First-principles data

We ran DFT-r2SCAN on Ba5Bi2O2 (100) [#62] and found that its surface formation energy is 0.46 J m⁻².
When Mg2ZnS3 [#36] is calculated with the study of doping limits (r2SCAN, against HSE06's band edges), the E_pin(p-type) − E_VBM is 0.23 eV and the n-type doping limit (E_CBM − EF) is 0.28 eV.